DFT results

| Crystal | System | Theory | Remark | Cation Bader charge averaged over cation layer 7 (layer 1 at the positive polar face) [e] | Cation Bader charge averaged over cation layer 8 (layer 1 at the positive polar face) [e] |
|---|---|---|---|---|---|
| substrate-free Hf0.5Zr0.5O2 film with a thickness of 8 cation layers, cut parallel to the (101) plane of the polar Pca21 crystal | polar axis c, Hf and Zr in alternate planes, with 1 H2O taken up on each face and 1 × (H⁺ taken off on the positive face and H⁺ added on the negative face) per 37 Å² cell | r2SCAN+rVV10 | not checked against measurements | 2.68 | 2.64 |